Calculated properties

Task: estimate the Stillinger-Weber (force field) result for Cd5SSe2Te2 (R3m).
Answer: lowest optical phonon frequency at Γ (imaginary shown as negative) 35.18 1/cm

Task: estimate the PET-OMAD-S (machine-learned potential) result for ordered In0.8Ga0.2Sb (#44) (remark: without LO-TO splitting).
Answer: highest phonon wavenumber at q = 0 (without LO–TO splitting) 197 1/cm

Task: estimate the DFT-PBE result for Zn2CuO3 (#156) (P3m1 atomic arrangement with 17% mixed pairs).
Answer: ρ 5.497 g/cm³, mean nearest-neighbor separation 1.989 Å, length of lattice vector a 3.262 Å and lattice constant c 15.88 Å

Task: estimate the MACE-MPA-0+D3(BJ) (machine-learned potential) result for α-V2O5 (#59) ((001)-plane biaxial strain: -2.4%).
Answer: strain energy 10.31 meV atom⁻¹ and mean in-plane stress σ∥ (positive = tensile) -5.029 GPa

Task: estimate the HSE06@PBE result for SbBr3 (#12) (uniaxial strain ε = -1.6% along [100]).
Answer: theoretical band gap Eg 2.85 eV

Q: What does MACE-MPA-0+D3(BJ) (machine-learned potential) give for ZrTiS4 (P-3m1) (+2.4% biaxial strain in the (0001) plane)?
A: The lowest optical phonon frequency at Γ (imaginary shown as negative) is -75.87 1/cm.

Q: What does DFT-PBE give for Y2GeSnO7 (#8) ((010)-plane biaxial strain: -1.5%) (remark: doubtful)?
A: The hole effective mass (harmonic mean over directions) is 2.351 mₑ.

Task: estimate the LAK result for ordered Cd0.5Hg0.5Se (#123) (starting from the P4/mmm structure).
Answer: density of states N(E) averaged over approximately EF ± 0.2 eV 0.268 states/eV per atom and mean Fermi speed 5.150 10⁵ m/s

Task: estimate the DFT (r2SCAN) result for Zn3S2Se (#164).
Answer: ρ 5.505 g/cm³, mean nearest-neighbor separation 2.560 Å, length of lattice vector a 3.637 Å, lattice constant c 8.934 Å and average distance from the Zn site to its 6 nearest neighbors 2.575 Å

Task: estimate the DFT-PBE result for Ba2BiTaO6 (R-3).
Answer: cell volume per atom 16.1 Å³/atom

Q: What does DFT-PBEsol give for AlGa2InO6 (#146) (-3% [11-20] uniaxial strain, lateral dimensions fixed)?
A: The theoretical Eg (direct) is 2.881 eV.

Q: What does DFT-PBEsol give for NbSi6C7 (R3m)?
A: The formation enthalpy is -0.14 eV atom⁻¹.

Q: What does DFT-PBE give for Ni5Y (#191) ((0001)-plane biaxial strain: +3%)?
A: The net magnetization is 0.22 Bohr magnetons per atom.

Task: estimate the DFT-PBEsol result for GaScO3 (#12) (uniaxial strain ε = -3% along [100]).
Answer: length of lattice vector a 12.42 Å, lattice constant b 3.189 Å, lattice constant c 5.998 Å, ρ 4.657 g/cm³, mean nearest-neighbor separation 1.888 Å and d_min(O–first shell) 1.835 Å

Q: What does SevenNet-0 (machine-learned potential) give for KIF2 (#166)?
A: The formation enthalpy is -1.80 eV atom⁻¹.

Q: What does DFT (LDA) give for Mn2Ca2O5 (#55) (remark: not the ground state; doubtful: it includes the strain energy of another functional's geometry)?
A: The formation enthalpy is -2.71 eV atom⁻¹.

Q: What does hybrid DFT (HSE06) give for BiCuCl4 (#65)?
A: The theoretical Eg (direct) is 2.188 eV.

Q: What does RPBE give for a sheet of Cd3ZnI8?
A: The hole effective mass (harmonic mean over directions) is 0.532 mₑ.

Task: estimate the PET-OMat-S (machine-learned potential) result for HfMgAs2 (#122).
Answer: GH 14.46 GPa, Young's modulus E in the Hill approximation 39.82 GPa, second-order elastic constant C11 70.21 GPa, second-order elastic constant C12 44.79 GPa, second-order elastic constant C13 47.08 GPa and second-order elastic constant C33 68.26 GPa

Q: What does DFT-PBEsol give for ZnMg5O6 (#12) (+4.5% [001]/[010] shear strain)?
A: The strain energy is 5.193 meV atom⁻¹ and the σ_shear is 3.937 GPa.

Q: What does DFT (LDA) give for Sn2Pb3SSe4 (Cm)?
A: The cell volume per atom is 26.7 Å³/atom.

Q: What does DFT-PBEsol give for InSc2YN4 (#160)?
A: The hole effective mass (harmonic mean over directions) is 0.410 mₑ.

Q: What does r²SCAN+rVV10 give for Fe3GaO6 (#146) (remark: doubtful: it includes the strain energy of another functional's geometry)?
A: The formation enthalpy is -1.82 eV atom⁻¹.

Q: What does DFT (r2SCAN) give for GeSi2O6 (#5) (uniaxial strain ε = +3% along [100]) (remark: without LO-TO splitting)?
A: The highest phonon wavenumber at q = 0 (without LO–TO splitting) is 1117 1/cm.

Q: What does MACE-MPA-0+D3(BJ) (machine-learned potential) give for ZrGeO4 (#119)?
A: The second-order elastic constant C44 is 45.28 GPa, the polycrystalline Poisson's ratio ν (Hill average) is 0.358, the longitudinal sound speed in the polycrystalline material is 7.008 km/s, the transverse sound velocity vt of the polycrystalline aggregate is 3.294 km/s and the elastic Debye temperature θD is 472.3 K.

Task: estimate the DFT (LDA) result for Ni9Pt2Fe (#123) (uniaxial strain ε = -1% along [001]).
Answer: density of states N(E) averaged over approximately EF ± 0.4 eV 1.401 states/eV per atom, near-EF spin polarization -44.86 % and maximum local spin moment 2.790 Bohr magnetons

Task: estimate the DFT-PBEsol result for Zn2MgO3 (#9).
Answer: cell volume per atom 11.9 Å³/atom

Task: estimate the DFT-PBEsol result for TaCu (R-3m).
Answer: formation enthalpy 0.28 eV atom⁻¹

Task: estimate the DFT-PBEsol result for AsNbS4 (#82).
Answer: formation enthalpy -0.33 eV atom⁻¹

Task: estimate the DFT-PBEsol result for SnAgPd3 (#160).
Answer: cell volume per atom 16.7 Å³/atom

Task: estimate the PET-OMAD-S (machine-learned potential) result for ordered SnS0.75Te0.25 (#166) (remark: without LO-TO splitting).
Answer: highest phonon wavenumber at q = 0 (without LO–TO splitting) 217 1/cm

Task: estimate the DFT-PBEsol result for Li2TaNbO6 (R3) (-1% biaxial strain in the (0001) plane).
Answer: hole effective mass (harmonic mean over directions) 1.998 mₑ, strain energy 1.807 meV atom⁻¹ and mean in-plane stress σ∥ (positive = tensile) -2.371 GPa